We ran r2SCAN+rVV10 on cation-deficient wurtzite Al<sub>0.75</sub>Sc<sub>0.25</sub>N with 2.08% of cation sites vacant to compensate O on 6.25% of anion sites ((0001)-oriented film at -3% biaxial strain, single Al<sub>35</sub>Sc<sub>12</sub>N<sub>45</sub>O<sub>3</sub> special quasirandom structure) and found that its mean bond length of oxygen atoms is 1.861 Å.